Computed values

## HfZrO4 (Pc, No. 7), N_O-Al_Zr, polar orthorhombic phase, Hf and Zr in alternate (001) planes, charge +1, spin 1/2, on the O site with 1 Hf and 2 Zr at a mean 2.11 Å, about C1 symmetry, nucleus: O with 1 N at 1.41 Å, 1 Zr at 2.16 Å and 1 Hf at 2.26 Å, 1.41 Å from the atom with the most spin
r2SCAN on HSE06 geometries results
oxygen-17 quadrupole coupling constant (QCC): -11.8 MHz
Voronoi atomic spin population ρ: 0.099 electrons

## monoclinic ZrO2 (P2_1/c, No. 14), Nb_Zr-Ge_Zr, charge 0, spin 1/2, about C1 symmetry, nucleus: O with 3 Zr at 2.09 to 2.17 Å, 2.54 Å from the atom with the most spin
r2SCAN on HSE06 geometries results
remark: this charge is never the stable one
oxygen-17 quadrupole coupling constant (QCC): -1.30 MHz
Voronoi atomic spin population ρ: 0.045 electrons

## HfO2 (Pca2_1, No. 29), Ti_Hf, charge +1, spin 1/2, about C1 symmetry, nucleus: O with 2 Hf at 2.13 to 2.26 Å, 1 Ti at 2.14 Å and 1 O at 2.29 Å, with the most spin
r2SCAN on HSE06 geometries results
remark: a lower, rearranged state exists; the electron may be partly the host's own
oxygen-17 quadrupole coupling constant (QCC): -7.86 MHz
Voronoi atomic spin population ρ: 0.536 electrons

## corundum (Al2O3), N_O-Hf_Al, charge -1, spin 1/2, about C1 symmetry, nucleus: O with 3 Al at 1.81 to 2.05 Å and 1 Hf at 2.21 Å, 2.21 Å from the atom with the most spin
DD-PBE0 on HSE06 geometries results
remark: the sign means little, as η is near 1
oxygen-17 quadrupole coupling constant (QCC): 2.44 MHz

## rock-salt MgO, Ti_Mg-B_Mg, charge +1, spin 1, about C1 symmetry, nucleus: O with 5 Mg at 2.08 to 2.12 Å and 1 Ti at 2.18 Å, 2.18 Å from the atom with the most spin
r2SCAN on HSE06 geometries results
oxygen-17 quadrupole coupling constant (QCC): 0.58 MHz
Voronoi atomic spin population ρ: 0.042 electrons